## orthorhombic Nd3WCr2B12 (space group Cmmm, No. 65), (010) surface plane
r²SCAN results
surface energy γ: 2.36 J m⁻²